Li4Mg2GeSi3Te4S8 (space group P1) by the study of doping limits (r²SCAN, against HSE06's band edges) -> CBM energy minus n-type Fermi-level pinning energy 0.89 eV, p-type pinning energy relative to the VBM 0.77 eV, min(n-type doping limit below CBM, p-type doping limit above VBM) 0.77 eV
Mg6Se5S (space group C2/m) by the study of doping limits (r²SCAN, against HSE06's band edges) -> CBM energy minus n-type Fermi-level pinning energy -0.23 eV, p-type pinning energy relative to the VBM -0.01 eV, larger of the n-type and p-type doping limits -0.01 eV